DFT results

Within r2SCAN, monoclinic PaIrSe₄ in P2/m, no. 10 is found to have a theoretical energy band gap of 1.06 eV.
potassium germanium chloride in P2$_{1}$/m, #11 was studied in r2SCAN+rVV10, where its magnetic moment equals 0.00 Bohr magnetons per atom.